With rev-vdW-DF2, we obtain for Rh(acac)3 adsorbed on Rh(111) precovered with 5.7 CO per nm² (1.57 nm² cell, acac: acetylacetonate) a shortest interfacial C–Rh bond, adsorbate C to surface Rh of 2.17 Å, a shortest interfacial O–Rh bond, adsorbate O to surface Rh of 2.02 Å, a largest C-C bond length inside the adsorbate of 1.51 Å, a longest intra-adsorbate Rh-O bond length of 2.08 Å and a longest intra-adsorbate C-O bond length of 1.40 Å.